- Cd4S4SeZn in Cm, no. 8, ε = +2.4% along [010], all other strain components zero: GGA-PBEsol mean NN distance 2.471 Å, shortest Se–neighbor distance in the first coordination shell 2.620 Å, largest Se–ligand distance in the first coordination shell 2.631 Å